First-principles data

r2SCAN meta-GGA gives the (100) surface of Y<sub>3</sub>Si<sub>6</sub>N<sub>11</sub> [P4bm] (terminated by N over Si) an energy of occupied surface states above the valence band maximum of 0.21 eV, an onset of empty surface states below the bulk CB edge of 0.87 eV and an azimuthally averaged tensile surface stress of -0.3 N/m.
r2SCAN meta-GGA gives the (100) surface of La<sub>3</sub>InO<sub>6</sub> [Cmc2<sub>1</sub>] (terminated by half a plane of O over La, half a plane of O and LaInO<sub>2</sub>) an energy of occupied surface states above the valence band maximum of 0.29 eV and an azimuthally averaged tensile surface stress of -0.1 N/m.
r2SCAN meta-GGA gives the (001) surface of AgMg2AlS4 [I-42m] (ending in half a plane of Mg over 2 S) an energy of occupied surface states above the valence band maximum of 0.64 eV and an azimuthally averaged tensile surface stress of -1.2 N/m.
r2SCAN+rVV10 gives the (10-11) surface of Rb<sub>3</sub>Nb<sub>2</sub>Br<sub>9</sub> [P6<sub>3</sub>/mmc] (terminated by Br over Rb) an energy of occupied surface states above the valence band maximum of 0.22 eV, an onset of empty surface states below the bulk CB edge of 0.19 eV and an azimuthally averaged tensile surface stress of -0.1 N/m.